Computed values

1. monoclinic HfO₂, La on the Hf site next to S on the O site (La_Hf–S_O), charge 0, spin 1/2, on the O site with 3 Hf at a mean 2.08 Å, about C1 symmetry, nucleus: O with 3 Hf at 2.06 to 2.24 Å and 1 S at 2.32 Å, 2.32 Å from the atom with the most spin: PBEsol on HSE06 geometries (remark: this charge is never the stable one) ¹⁷O isotropic hyperfine coupling constant -39.4 MHz, anisotropic part b of the ¹⁷O hyperfine interaction (A∥ = a_iso + 2b) -43.6 MHz, ¹⁷O quadrupole coupling constant -3.04 MHz, ∫(ρ↑ − ρ↓) dV over the atom's Voronoi cell 0.273 electrons